Calculated properties

Q: What does PET-OMat-S (machine-learned potential) give for monoclinic GaAlBSb3 in Cm (P1 ordering, 57% unlike pairs)?
A: The energy relative to the Cm order is 23.83 meV/atom.

Task: estimate the vdW-DF-C09 result for monoclinic BaAg2SiS3Se in P21 (remark: doubtful: it includes the strain energy of another functional's geometry).
Answer: energy relative to the Cm order 0.062 meV/atom

Task: estimate the PBEsol result for orthorhombic Cu2HgGeSe3Te in Amm2.
Answer: energy relative to the Cm order 6.631 meV/atom

Task: estimate the B1WC result for BiSbS4 in P-1 (remark: doubtful: it includes the strain energy of another functional's geometry).
Answer: energy relative to the Cm order 3.164 meV/atom

Q: What does vdW-DF3-opt1 give for triclinic ZrTeSe in P1 (P1 ordering, 54% unlike pairs) (remark: doubtful: it includes the strain energy of another functional's geometry)?
A: The energy relative to the Cm order is 23.37 meV/atom.

Task: estimate the OFR2 result for FeCo2Ni2Pt in Amm2 (Amm2 order with 57% unlike pairs) (remark: doubtful: it includes the strain energy of another functional's geometry).
Answer: energy relative to the Cm order -4.020 meV/atom

Q: What does r2SCAN+rVV10 give for triclinic HfZrS2Se2 in P1?
A: The energy relative to the Cm order is 0.061 meV/atom.

Task: estimate the r²SCAN result for monoclinic MgHgSe2 in Cc.
Answer: energy relative to the Cm order 0.194 meV/atom